First-principles data

WMoS4, sheet; rev-vdW-DF2; E_vac − E_CBM: 4.06 eV
FeCoNi2 (space group P-3m1); EAM (force field); lowest q = 0 optical phonon frequency ν_opt (minus sign if imaginary): 91.41 cm⁻¹